DFT results

1. O-terminated TiN(111) (1 ML of O on the sites of the next N layer, with H on one third of the O atoms), adsorbed product of the step O-H* + InMe3 → O-InMe2* + CH4, areal coverage of 1.08 per square nanometer: r²SCAN on r²SCAN+rVV10 geometries (remark: an idealized termination; the product may have lower forms) surface work function in the presence of the adsorbate 3.55 eV
2. bare C54-TiSi2(001), intact adsorbed NH, coverage 0.64 per nm²: r²SCAN on r²SCAN+rVV10 geometries (remark: the thin slab distorts; the surface is metastable, as it has a lower form) surface work function in the presence of the adsorbate 3.59 eV
3. pristine Co(0001), intact adsorbed butanal, areal coverage of 1.19 per square nanometer: r²SCAN on r²SCAN+rVV10 geometries surface work function in the presence of the adsorbate 4.14 eV
4. pristine Cu(111), adsorbed product of the step MoCl4* → MoCl3* + Cl* (earlier: MoCl5 dissociates at its bond to Cl), areal coverage of 1.14 per square nanometer: r²SCAN on r²SCAN+rVV10 geometries (remark: the product may have lower forms) surface work function in the presence of the adsorbate 5.04 eV
5. Ir(111)-(2×2) with 0.25 ML of O in fcc sites, intact adsorbed NbCl5, areal coverage of 0.98 per square nanometer: r²SCAN on r²SCAN+rVV10 geometries (remark: partly dissociated, with a bond stretched by over 18%; at best metastable, as a reacted form is lower; a bond of the surface opens) surface work function in the presence of the adsorbate 6.50 eV
6. pristine Pt(111), adsorbed product of the step SiCl4 → SiCl3* + Cl*, areal coverage of 0.94 per square nanometer: r²SCAN on r²SCAN+rVV10 geometries (remark: the program warned about the relaxation's electronic state; the product may have lower forms) surface work function in the presence of the adsorbate 5.76 eV
7. pristine Rh(111), adsorbed product of the step Et* → CH2=CH2* + H* (earlier: Et is adsorbed alone), areal coverage of 1.01 per square nanometer: r²SCAN on r²SCAN+rVV10 geometries (remark: the product may have lower forms) surface work function in the presence of the adsorbate 4.70 eV
8. clean, distorted cubic TaN(100) surface, reacted CF (split into C (on N and Ta) and F (on Ta)), areal coverage of 0.65 per square nanometer: r²SCAN on r²SCAN+rVV10 geometries (remark: the thin slab distorts; the surface is metastable, as it has a lower form; other products may be lower) surface work function in the presence of the adsorbate 3.73 eV
9. pristine Pd(111), reacted SiCl4 (split into Cl3Si (on Pd) and Cl (on Pd)), areal coverage of 0.95 per square nanometer: r²SCAN on r²SCAN+rVV10 geometries (remark: other products may be lower) surface work function in the presence of the adsorbate 5.64 eV
10. pristine Ta(110), reacted SF6 (split into FS (on Ta) and 5 × F (on Ta)), areal coverage of 0.81 per square nanometer: r²SCAN on r²SCAN+rVV10 geometries (remark: other products may be lower) surface work function in the presence of the adsorbate 4.92 eV
11. bare W(110), intact adsorbed SiH2Cl2, coverage 0.88 per nm²: r²SCAN on r²SCAN+rVV10 geometries (remark: at best metastable, as a reacted form is lower) surface work function in the presence of the adsorbate 5.04 eV
12. H/Ru(0001) (1 ML, fcc hollow), intact adsorbed Ru(EtCp)2, areal coverage of 0.99 per square nanometer: r²SCAN on r²SCAN+rVV10 geometries surface work function in the presence of the adsorbate 4.58 eV